Simulation summary

At the OFR2 level, tetragonal WNi₄ in I4/m, #87 (+3% biaxial strain in the (110) plane, other dimensions held) shows a density of states within about 0.2 eV of the Fermi energy of 1.025 states/eV per atom.
According to PBEsol, monoclinic Ti₃Co₂PtSi₃ in Cm, #8 (+3% uniaxial strain along [001], other dimensions held) has a density of states within about 0.2 eV of the Fermi energy of 0.714 states/eV per atom, a strain energy per atom of 8.556 meV per atom and a uniaxial stress (+ tensile, − compressive) of 6.448 GPa.
According to r2SCAN, rhombohedral ReFe₅Ni in R3m, #160 has a density of states within about 0.2 eV of the Fermi energy of 0.725 states/eV per atom, a spin polarisation near the Fermi level of -43.02 % and a largest local spin magnetic moment μ_spin of 3.049 Bohr magnetons.
According to HSE06, Sc4SnAsTe2 in P2/m has a density of states within about 0.2 eV of the Fermi energy of 0.303 states/eV per atom.
According to LDA, double perovskite Sr₂MgReO₆ has a density of states within about 0.2 eV of the Fermi energy of 0.519 states/eV per atom and a largest local spin magnetic moment μ_spin of 0.001 Bohr magnetons.
According to PBEsol, hexagonal Ti₃Sn (remark: doubtful: the average over energy may be far from the value at the Fermi level itself, and can even change the other way) has a density of states within about 0.2 eV of the Fermi energy of 1.068 states/eV per atom.
According to r2SCAN+rVV10, monoclinic Ta₂MoTe₆ in C2/m, #12 (remark: doubtful) has a density of states within about 0.2 eV of the Fermi energy of 0.281 states/eV per atom.
At the r2SCAN+rVV10 level, rhombohedral Sc₄AgNi₂Cd in R3̄m, #166 (on the lattice of Sc4AgNi2Zn) shows a density of states within about 0.2 eV of the Fermi energy of 0.653 states/eV per atom.
At the HSE06 level, tetragonal CaZnBiSb in I4/mmm, #139 shows a density of states within about 0.2 eV of the Fermi energy of 0.118 states/eV per atom.
At the r2SCAN+rVV10 level, trigonal MoHf₂Se₃Te₃ in P3m1, #156 shows a density of states within about 0.2 eV of the Fermi energy of 0.265 states/eV per atom.
At the r2SCAN level, cubic IrRu₇ in Fm3̄m, #225 shows a density of states within about 0.2 eV of the Fermi energy of 0.957 states/eV per atom.
At the HSE06 level, monoclinic MnFeCo₃PtNi₂ in P2/m, #10 (+1.2% biaxial strain in the (001) plane) shows a density of states within about 0.2 eV of the Fermi energy of 0.321 states/eV per atom, a spin polarisation near the Fermi level of -37.33 % and a largest local spin magnetic moment μ_spin of 3.881 Bohr magnetons.
At the r2SCAN level, orthorhombic Sr₄AgCu₃ in Pmm2, #25 shows a density of states within about 0.2 eV of the Fermi energy of 0.540 states/eV per atom.
According to SCAN, cubic AuCuGaAl in F4̄3m, #216 (on the lattice of NiCuGaAl) has a density of states within about 0.2 eV of the Fermi energy of 0.238 states/eV per atom and an average band velocity magnitude at EF of 8.203 10⁵ m/s.
At the WC level, tetragonal SmSnO in P4/nmm, #129 (on the lattice of LuSnO) shows a density of states within about 0.2 eV of the Fermi energy of 2.308 states/eV per atom, a spin polarisation near the Fermi level of 85.37 % and a largest local spin magnetic moment μ_spin of 5.170 Bohr magnetons.
At the AM05 level, tetragonal La₅Se₄S in I4/mmm, #139 shows a density of states within about 0.2 eV of the Fermi energy of 0.630 states/eV per atom.
According to TPSS, orthorhombic VRh in Pmma, #51 has a density of states within about 0.2 eV of the Fermi energy of 1.395 states/eV per atom and an average band velocity magnitude at EF of 2.822 10⁵ m/s.
At the PBEsol level, VS2 in P42/mnm (+2.25% shear strain between [001] and [110]) shows a density of states within about 0.2 eV of the Fermi energy of 0.813 states/eV per atom, a strain energy per atom of 1.793 meV per atom and a tangential stress of 1.574 GPa.
According to LAK, tetragonal WGeO₄ in P4/mmm, #123 (at 6 GPa) has a density of states within about 0.2 eV of the Fermi energy of 0.559 states/eV per atom.
According to LDA, orthorhombic Ni₃Pd in Imm2, #44 has a density of states within about 0.2 eV of the Fermi energy of 1.951 states/eV per atom, an average band velocity magnitude at EF of 1.927 10⁵ m/s, a spin polarisation near the Fermi level of -81.64 % and a largest local spin magnetic moment μ_spin of 0.707 Bohr magnetons.
According to PBEsol, monoclinic Sr₂Pt₆Si in C2/m, #12 (+1.5% uniaxial strain along [100]) has a density of states within about 0.2 eV of the Fermi energy of 0.335 states/eV per atom, a strain energy per atom of 2.002 meV per atom and a uniaxial stress (+ tensile, − compressive) of 2.397 GPa.
At the r2SCAN level, omega-molybdenum shows a density of states within about 0.2 eV of the Fermi energy of 1.286 states/eV per atom and an average band velocity magnitude at EF of 4.238 10⁵ m/s.
According to HSE06, tetragonal TaNbCo₄Al₂ in P4/mmm, #123 has a density of states within about 0.2 eV of the Fermi energy of 0.132 states/eV per atom, a spin polarisation near the Fermi level of 88.28 % and a largest local spin magnetic moment μ_spin of 1.337 Bohr magnetons.
At the SOGGA11 level, Ni4BiSn2Sb in I4/mmm shows a density of states within about 0.2 eV of the Fermi energy of 0.729 states/eV per atom.
According to SG4, tetragonal Hf₂Ni₂Au in P4/mbm, #127 (-3% biaxial strain in the (100) plane, other dimensions held) has a density of states within about 0.2 eV of the Fermi energy of 0.471 states/eV per atom, a strain energy per atom of 38.81 meV per atom and an average in-plane normal stress (+ tensile, − compressive) of -14.25 GPa.
According to r2SCAN, rhombohedral Rh₄Ga₃Ge in R3, #146 (on the lattice of Co4Ga3Ge) has a density of states within about 0.2 eV of the Fermi energy of 0.446 states/eV per atom.
According to WC, orthorhombic BaIrGa₂ in Cmcm, #63 (remark: doubtful) has a density of states within about 0.2 eV of the Fermi energy of 0.515 states/eV per atom.
At the HSE06 level, tetragonal TiCr₅Al₂ in P4̄m2, #115 shows a density of states within about 0.2 eV of the Fermi energy of 0.330 states/eV per atom.
At the AM05 level, rhombohedral Sc₄IrAg₂Zn in R3̄m, #166 shows a density of states within about 0.2 eV of the Fermi energy of 0.719 states/eV per atom.
According to LDA, CoFe5 in Amm2 (+2.4% uniaxial strain along [100]) has a density of states within about 0.2 eV of the Fermi energy of 1.359 states/eV per atom, a spin polarisation near the Fermi level of 1.41 % and a largest local spin magnetic moment μ_spin of 0.225 Bohr magnetons.
According to AM05, La4Ru4AlGa in C2 (+2.4% biaxial strain in the (100) plane, other dimensions held) has a density of states within about 0.2 eV of the Fermi energy of 0.526 states/eV per atom.
According to r2SCAN+rVV10, hexagonal Ti₃Pd₂PtIn₃ in P6̄2m, #189 has a density of states within about 0.2 eV of the Fermi energy of 0.384 states/eV per atom, a spin polarisation near the Fermi level of 28.35 % and a largest local spin magnetic moment μ_spin of 0.605 Bohr magnetons.